First-principles data

Formula & Case & Theory & Remark & Result \\
\hline
(100)-oriented orthorhombic HfO2 on amorphous SiO2 & Hf atom (bonded to 7 O at 2.00 to 2.30 Å; 3.0 Å from the defect's centre; 1.1 Å into the orthorhombic HfO2 from the interface) at interstitial H (charge +1; 1.4 Å into the amorphous SiO2 from the interface) in a stack & r2SCAN ΔSCF on HSE06 geometries & atoms' shifts narrowly missed their lab check; one small model of the interface; the frozen core made Hf's shifts 21% too large in test molecules & defect-induced shift in the Hf 4f binding energy of the same atom 0.61 eV \\
Ga on In's site beside a vacancy of Se in free-standing monolayer InSe & - & r2SCAN+rVV10 with spin–orbit coupling & such values missed their lab check & (+2/+1) level relative to the valence band maximum -0.20 eV; (+2/+1) level's depth below the conduction band minimum 2.24 eV; (+2/+1) charge transition level relative to the vacuum level -6.44 eV; (+1/0) level relative to the valence band maximum 0.23 eV; (+1/0) level's depth below the conduction band minimum 1.82 eV; (+1/0) charge transition level relative to the vacuum level -6.01 eV \\